Calculated properties

1. ordered Hf0.5Zr0.5N(110) [P4/mmm], 6.8 Å film: GGA-PBEsol (remark: doubtful: it includes the strain energy of another functional's geometry) surface energy 1.7 J/m²
2. Sc3RuC4(100) [Immm], 4.9 Å film: LDA (remark: doubtful: it includes the strain energy of another functional's geometry) surface energy 2.7 J/m²
3. InGaNAs [P3m1], (11-20) surface, 7.2 Å film: RPBE (remark: doubtful: it includes the strain energy of another functional's geometry) surface energy -0.3 J/m²
4. CaAg(010) [Cmcm], 5.7 Å film: LDA (remark: doubtful) surface energy 0.8 J/m²
5. TiNiSi2(100) [Pmn2_1], 7.6 Å film: GGA-PBEsol (remark: doubtful: it includes the strain energy of another functional's geometry) surface energy 1.7 J/m²
6. Pt3Hg [Pm-3m], (111) surface, 4.6 Å film: optB88-vdW (remark: doubtful: it includes the strain energy of another functional's geometry) surface energy 1.2 J/m²
7. GaPO4(100) [I-4], 7.4 Å film: MACE-MPA-0 (machine-learned potential) surface energy 0.9 J/m²
8. AuSbTe2(11-20) [R3m], 6.2 Å film: GGA-PBE surface energy 0.3 J/m²